DFT results

compound  space group  system  theory  remark  γ_surf [J/m2]
Pd5Cu4  I4/mmm  (101) surface, 6.7 Å film  HSE06  doubtful: it includes the strain energy of another functional's geometry  1.52
AuNiSb  F-43m, no. 216  (110)-oriented surface, film thickness 10.6 Å  PBEsol  -  1.04
CoPt5  P-62m  (10-10) surface, 4.1 Å film  WC  doubtful: it includes the strain energy of another functional's geometry  2.52
RhPt3  R-3m, no. 166  (10-10)-oriented surface, film thickness 7.9 Å  SevenNet-l3i5 (machine-learned potential)  -  1.34